Calculated properties

amorphous Ga2O3, Ga atom (bonded to 6 O at 1.88 to 2.27 Å), defect-free, quenched sample 1; r2SCAN with semicore states (remark: such values missed their lab check; a learned potential made the glass); ⁷¹Ga quadrupole coupling constant (C_Q): 25.3 MHz